At the DFT-r2SCAN level, In at the (11-22)[1-100] symmetric tilt grain boundary in hcp Ru (one solute atom per 0.95 nm²) (remark: only its sign was checked against measurements; the host has moments that may be an artifact) shows a change in ideal work of separation per segregant atom, Rice-Wang thermodynamic model, segregant at its most favourable site on either fracture surface (negative if embrittling) of -2.14 eV and a change in work of separation per unit area (solute at its most stable site on either fracture surface) of -0.36 J m⁻².
According to RPBE, θ-CuAl2 with Sn substituted on Cu sites at the (112)[1-10] symmetric tilt grain boundary (one solute atom per 0.83 nm²) (remark: not checked against measurements; the fracture surfaces are metastable) has a change in ideal work of separation per segregant atom, Rice-Wang thermodynamic model, segregant at its most favourable site on either fracture surface (negative if embrittling) of -1.84 eV.
At the DFT-PBEsol level, Si-substituted Hf site at the (100) twin boundary of monoclinic-phase HfO2 (charge 0, one solute atom per 1.10 nm²) (remark: not checked against measurements) shows a change in ideal work of separation per segregant atom, Rice-Wang thermodynamic model, segregant remaining at its as-fractured site (negative if embrittling) of -0.31 eV.
According to RPBE, H at the Ir(111)/TaN(0001) coincidence interface with N-terminated WC-type TaN (one solute atom per 1.02 nm², matched at 16:13 surface cells, rotated by 13.9°, TaN strained by 2.7% and 2.7%) (remark: the same calculation in r2SCAN missed its lab check; an idealized interface, with no sites tried inside the TaN; the fracture surfaces are metastable) has a Rice-Wang change in work of separation per solute atom, solute on the Ir fracture surface (negative if embrittling) of 0.15 eV.